{"formula": "RhNi₅Cu₂Al₈", "sg": "Cmmm", "xc": "PBEsol", "density [g/cc]": 6.282, "mean nearest-neighbour distance [Å]": 2.497, "a [Å]": 5.804, "unit-cell parameter b [Å]": 8.207, "cell parameter along the c axis [Å]": 8.206, "average nearest-neighbor distance at the 14-coordinate Rh site [Å]": 2.688}
{"formula": "PbSnO3", "sg": "P4mm", "xc": "rev-vdW-DF2", "density [g/cc]": 8.879, "mean nearest-neighbour distance [Å]": 2.152, "a [Å]": 4.103, "cell parameter along the c axis [Å]": 4.155, "mean first-shell distance at the Sn site [Å]": 2.018, "observed": "PbSnO3 (phase not stated): density 8.1 g/cm³"}
{"formula": "Sc4GaN5", "sg": "R3m", "xc": "PBEsol", "density [g/cc]": 3.879, "mean nearest-neighbour distance [Å]": 2.049, "a [Å]": 3.378, "cell parameter along the c axis [Å]": 41.53, "average nearest-neighbor distance at the 4-coordinate Sc site [Å]": 2.085}
{"formula": "WReS₃Se", "sg": "P3m1", "xc": "PBE+D3(BJ)", "density [g/cc]": 8.475, "mean nearest-neighbour distance [Å]": 2.420, "a [Å]": 3.177, "cell parameter along the c axis [Å]": 24.44, "average nearest-neighbor distance at the 6-coordinate W site [Å]": 2.440}
{"formula": "SnGe2Te3", "sg": "P1", "case": "P1 order with 50% unlike pairs", "xc": "PBEsol", "density [g/cc]": 6.495, "mean nearest-neighbour distance [Å]": 2.884, "a [Å]": 7.377, "unit-cell parameter b [Å]": 7.397, "cell parameter along the c axis [Å]": 7.398}
{"formula": "TiCuAl₂", "sg": "P4/mmm", "xc": "PBEsol", "density [g/cc]": 4.797, "mean nearest-neighbour distance [Å]": 2.705, "a [Å]": 3.915, "cell parameter along the c axis [Å]": 3.734, "average nearest-neighbor distance at the 8-coordinate Ti site [Å]": 2.705}
{"formula": "ordered Hf₀.₅Ti₀.₅N", "sg": "P4/mmm", "xc": "LDA", "density [g/cc]": 10.31, "mean nearest-neighbour distance [Å]": 2.171, "a [Å]": 3.072, "cell parameter along the c axis [Å]": 4.343, "average nearest-neighbor distance at the 6-coordinate Ti site [Å]": 2.172}
{"formula": "K₂AgI₃", "sg": "P3̄m1", "xc": "PBEsol", "density [g/cc]": 4.311, "mean nearest-neighbour distance [Å]": 3.258, "a [Å]": 4.625, "cell parameter along the c axis [Å]": 11.79, "average nearest-neighbor distance at the 6-coordinate I site [Å]": 3.325}
{"formula": "tetragonal LaC₂", "sg": "I4/mmm", "xc": "PBEsol", "density [g/cc]": 5.471, "mean nearest-neighbour distance [Å]": 1.735, "a [Å]": 3.892, "cell parameter along the c axis [Å]": 6.528, "average nearest-neighbor distance at the 10-coordinate La site [Å]": 2.785, "observed": "density 5290 kg/m³ (CaC2 type), a = 3.934, c = 6.572 Å (CaC2 type, 297 K, neutron diffraction)"}
{"formula": "NbTaV2O8", "sg": "Pmmm", "xc": "PBE", "density [g/cc]": 6.202, "mean nearest-neighbour distance [Å]": 1.997, "a [Å]": 2.998, "unit-cell parameter b [Å]": 6.697, "cell parameter along the c axis [Å]": 6.718, "average nearest-neighbor distance at the 6-coordinate Ta site [Å]": 2.006}
{"formula": "Sr2MgReO6", "sg": "Fm-3m", "xc": "PBE", "density [g/cc]": 6.315, "mean nearest-neighbour distance [Å]": 2.123, "a [Å]": 7.972, "average nearest-neighbor distance at the 6-coordinate Mg site [Å]": 2.052}
{"formula": "TaC", "sg": "P63/mmc", "xc": "PBEsol", "density [g/cc]": 12.45, "mean nearest-neighbour distance [Å]": 2.129, "a [Å]": 3.688, "cell parameter along the c axis [Å]": 4.372, "average nearest-neighbor distance at the 5-coordinate Ta site [Å]": 2.152, "observed": "TaC (fcc, Fm-3m): density 14.48 g/cm³"}